Within DFT-r2SCAN, the (111) Na surface (Im-3m, no. 229) (9.6 Å slab) is found to have a nearest-neighbor distance averaged over all atoms of 3.506 Å, a film thickness measured between the outermost atomic centers of 8.216 Å and a shortest interatomic contact of 3.458 Å.